DFT results

At the LDA (SIESTA, on a learned potential's structure, single-ζ) level, Mo Σ3(112) with substitutional S at the compressed GB site shows a RA of 1.259 fΩ m².